Computed values

| Compound | System | Method | Remark | Result |
|---|---|---|---|---|
| (001)-oriented Si with an otherwise Cl-saturated 2×1 surface reconstruction | reaction AlCl3(g) → AlCl2* + Cl* (dissociative adsorption) at the two atoms of one dimer (bare Si and bare Si), simulation cell of area 2.36 nm² | rev-vdW-DF2//r²SCAN+rVV10 | r2SCAN+rVV10 missed its lab check on barriers | activation barrier (from the adsorbed state) 0.10 eV; transition-state energy (relative to the separated reactants) -1.73 eV; reverse barrier 0.11 eV |
| amorphous SiO2 with a methylated surface, used as a model of SiOCH, having 2.8 Si-CH3 and 1.4 OH per square nanometer | reaction O-H* + GeCl4 → O-GeCl3* + HCl, supercell area of 1.45 nm² | r²SCAN+rVV10 | this method missed its lab check on barriers; one patch of a glass that a learned potential made; the slab may have a lower form | activation barrier (from the adsorbed state) 1.07 eV; transition-state energy (relative to the separated reactants) 0.59 eV |